Calculated properties

Calculations on ZnHfN2 [R-3m] with PET-OMat-S (machine-learned potential) yield a volume of 14.0 Å³ per atom.